Simulation summary

a-In-Ga-O (cation ratio In:Ga = 1:1), O atom (neighbours In at 2.01 Å (which has 6 O), Ga at 2.02 Å (5 O), In at 2.26 Å (7 O), In at 2.29 Å (6 O)), defect-free, quenched sample 8, 1 eV broadening, energy scale calibrated to ZnO's measured peak by LAK with a full core hole on r2SCAN geometries (remark: such values missed their lab check; a learned potential made the glass) -> oxygen K-edge XAS onset (0.25 Mb cross-section threshold) 531.63 eV, O K-edge XAS centroid (528–548 eV) 538.69 eV, 1st peak energy in O K-XANES (of 4 peaks) 533.5 eV, O K-edge absorption peak energy (2nd of 4 peaks) 536.1 eV, O K-edge absorption peak energy (3rd of 4 peaks) 539.3 eV, O K-edge NEXAFS peak position (4th of 4) 541.6 eV
a-In-Ga-O (cation ratio In:Ga = 1:2), O atom (neighbours Ga at 1.87 Å (which has 4 O), In at 2.06 Å (7 O), In at 2.18 Å (6 O); 3.84 Å from the defect) at an O vacancy (charge 0; the missing O was bonded to 1 In and 2 Ga; nearest metals Ga at 1.5 Å, In at 1.5 Å, Ga at 2.5 Å, Ga at 3.3 Å and In at 3.4 Å), 1 eV broadening, energy scale calibrated to ZnO's measured peak by LAK with a full core hole on r2SCAN geometries (remark: such values missed their lab check; a learned potential made the glass) -> oxygen K-edge XAS onset (0.25 Mb cross-section threshold) 532.38 eV, O K-edge XAS centroid (528–548 eV) 538.21 eV, 1st peak energy in O K-XANES (of 2 peaks) 534.0 eV, O K-edge absorption peak energy (2nd of 2 peaks) 536.4 eV
reduced-density amorphous InGaZnO<sub>4</sub> (ρ = 5.24 g cm⁻³), O atom (neighbours Ga at 1.91 Å (which has 4 O), Ga at 1.91 Å (4 O), In at 2.33 Å (5 O), In at 2.42 Å (6 O)), defect-free, quenched sample 5, 1 eV broadening, energy scale calibrated to ZnO's measured peak by r2SCAN with half a core hole (remark: such values missed their lab check; a learned potential made the glass) -> oxygen K-edge XAS onset (0.25 Mb cross-section threshold) 532.39 eV, O K-edge XAS centroid (528–548 eV) 538.74 eV, 1st peak energy in O K-XANES (of 2 peaks) 534.4 eV, O K-edge absorption peak energy (2nd of 2 peaks) 538.7 eV
amorphous indium gallium zinc oxide with an atomic ratio of In:Ga:Zn = 1:4:1, O atom (neighbours Ga at 1.91 Å (which has 5 O), In at 2.06 Å (5 O), In at 2.15 Å (5 O); 3.54 Å from the defect) at an O vacancy (charge 0; the missing O was bonded to 1 In, 2 Ga and 1 Zn; nearest metals Ga at 1.5 Å, Zn at 1.8 Å, In at 2.3 Å, Ga at 2.8 Å and Zn at 3.1 Å), 1 eV broadening, energy scale calibrated to ZnO's measured peak by r2SCAN with half a core hole (remark: such values missed their lab check; a learned potential made the glass) -> oxygen K-edge XAS onset (0.25 Mb cross-section threshold) 531.21 eV, O K-edge XAS centroid (528–548 eV) 539.16 eV, 1st peak energy in O K-XANES (of 3 peaks) 532.6 eV, O K-edge absorption peak energy (2nd of 3 peaks) 534.1 eV, O K-edge absorption peak energy (3rd of 3 peaks) 540.3 eV